Simulation summary

Formula & System & Theory & Remark & Bond length Ir-H [Å] & Shortest bond length Ir-Ir [Å] & Longest bond length Ir-Ir [Å] \\
\hline
clean Ir(111) surface & surface Ir atom (bonded to H and 9 Ir; level with the adsorbate-free surface's top heavy atom; one of 4 alike) beside reacted GeH4 (split into GeH (on Ir) and 3 × H (on Ir)), θ = 0.98 nm⁻² & r²SCAN+rVV10 & other products may be lower & 1.95 & 2.64 & 2.78 \\